Crystal, Functional, Formation energy per atom [eV/atom]
cristobalite-like boron phosphate, SevenNet-0+D3(BJ) (machine-learned potential), -2.4